{"compound": "Sc8C4N", "space_group": "R-3m", "method": "DFT-r2SCAN", "mass density [g/cm^3]": 3.40, "ΔE vs. competing phases [meV atom⁻¹]": 36, "cohesion energy [eV per atom]": 5.99, "density of states at the Fermi energy [per eV per atom]": 0.21}
{"compound": "CaCu4In", "space_group": "F-43m", "method": "DFT-PBEsol", "mass density [g/cm^3]": 7.48, "ΔE vs. competing phases [meV atom⁻¹]": -2, "density of states at the Fermi energy [per eV per atom]": 0.46}
{"compound": "HfZr3N4", "space_group": "R-3m", "method": "revTPSS", "mass density [g/cm^3]": 8.86, "density of states at the Fermi energy [per eV per atom]": 0.31}
{"compound": "lanthanum tantalate", "space_group": "Cmc21", "method": "DFT-r2SCAN", "mass density [g/cm^3]": 7.76, "ΔE vs. competing phases [meV atom⁻¹]": -49, "cohesion energy [eV per atom]": 7.39}
{"compound": "In4AsP3", "space_group": "Amm2", "method": "DFT-r2SCAN", "mass density [g/cm^3]": 4.93, "ΔE vs. competing phases [meV atom⁻¹]": 5, "cohesion energy [eV per atom]": 3.20}
{"compound": "Mg2InPN4", "space_group": "Pmn21", "method": "DFT-r2SCAN", "mass density [g/cm^3]": 4.37, "ΔE vs. competing phases [meV atom⁻¹]": 8, "cohesion energy [eV per atom]": 4.41}
{"compound": "La3TlO", "space_group": "Pm-3m", "method": "DFT-r2SCAN", "mass density [g/cm^3]": 8.06, "ΔE vs. competing phases [meV atom⁻¹]": -44, "cohesion energy [eV per atom]": 4.88, "density of states at the Fermi energy [per eV per atom]": 0.58}
{"compound": "Ca4ZnO5", "space_group": "C2/m", "method": "DFT-r2SCAN", "mass density [g/cm^3]": 3.94, "ΔE vs. competing phases [meV atom⁻¹]": 63, "cohesion energy [eV per atom]": 5.23}
{"compound": "InAl3P4", "space_group": "P-43m", "method": "DFT-r2SCAN", "mass density [g/cm^3]": 3.05, "ΔE vs. competing phases [meV atom⁻¹]": 12, "cohesion energy [eV per atom]": 3.98}
{"compound": "chalcopyrite-type CuPN2", "method": "DFT-r2SCAN", "mass density [g/cm^3]": 5.32, "ΔE vs. competing phases [meV atom⁻¹]": 16, "cohesion energy [eV per atom]": 4.48}
{"compound": "V6MnSi", "space_group": "Pm-3", "method": "DFT-r2SCAN", "mass density [g/cm^3]": 6.29, "ΔE vs. competing phases [meV atom⁻¹]": 30, "cohesion energy [eV per atom]": 4.78, "density of states at the Fermi energy [per eV per atom]": 0.68}
{"compound": "Nb2S", "space_group": "P4/nmm", "method": "vdW-DF3-opt2", "mass density [g/cm^3]": 7.12, "ΔE vs. competing phases [meV atom⁻¹]": 35, "density of states at the Fermi energy [per eV per atom]": 0.70}